compound; space group; case; functional; result
triclinic MoO; P-1, No. 2; -; DFT (r2SCAN); formation energy per atom -1.49 eV atom⁻¹
IrZn4C3; P-3m1; -; DFT (r2SCAN); formation energy per atom -0.07 eV atom⁻¹
monoclinic AlCa2AsO6; P2_1/c, No. 14; -; DFT (r2SCAN); formation energy per atom -2.72 eV atom⁻¹
trigonal MnZrAs2; P-3m1, No. 164; (10-12)-oriented surface; DFT (r2SCAN); E_surf 0.74 J/m²
triclinic Cr2MnMgGd4O12; P-1, No. 2; -; DFT (PBEsol); "crystal density 7.67 g/cm^3; energy relative to competing phases 19 meV/atom; density of states at the Fermi energy 0.08 per eV per atom"
monoclinic CuSrS2O6; P2_1/m, No. 11; -; DFT (r2SCAN); formation energy per atom -1.69 eV atom⁻¹
tetragonal Ca3Sr2O5; P4/nmm, No. 129; -; DFT (r2SCAN); mean atomic volume 15.2 Å³ per atom
orthorhombic MoLuGe; Cmcm, No. 63; -; DFT (r2SCAN); "crystal density 10.06 g/cm^3; energy relative to competing phases 185 meV/atom; E_coh 5.03 eV atom⁻¹; density of states at the Fermi energy 0.74 per eV per atom"
VPS3; R-3; -; hybrid DFT (HSE06); computed VBM–CBM gap 2.86 eV
SrGe2; P63/mmc; -; r²SCAN+rVV10; computed VBM–CBM gap 0.00 eV
monoclinic NiCo2B2; C2/m, No. 12; -; DFT (r2SCAN); formation energy per atom -0.23 eV atom⁻¹
tetragonal AuPd6Fe; I4_1/amd, No. 141; (101)-oriented surface; DFT (r2SCAN); WF 4.90 eV
Ga2SiO3; P1; -; DFT (r2SCAN); mean atomic volume 14.6 Å³ per atom
monoclinic NiMgLa2O5; P2_1/m, No. 11; -; r²SCAN+U; mean atomic volume 13.7 Å³ per atom
tetragonal Be4ZnTe5; I-4, No. 82; -; r²SCAN+rVV10; total magnetic moment per atom 0.00 μ_B/atom
orthorhombic MnB2O4; Pbcn, No. 60; -; r²SCAN+U+rVV10; bulk modulus 84 GPa